First-principles data

r²SCAN run on Hf14Li7N18 in P-3 finished: calculated band gap = 0.0 eV